According to r²SCAN+rVV10, a single Co adatom on Ta(110) with Cr in a quarter of its top layer (remark: not checked against measurements; functionals disagree on its spin; the added element's arrangement is assumed) has an Ea for hopping along the fast-diffusion direction of 0.728 eV and an exchange diffusion barrier with a surface atom of 1.054 eV.

At the HSE06//r²SCAN+rVV10 level, one nickel atom adsorbed on a 1T-phase ZrS2 monolayer (remark: the same calculation in r2SCAN+rVV10 missed its lab check on barriers) shows an Ea for hopping along the fast-diffusion direction of 0.968 eV.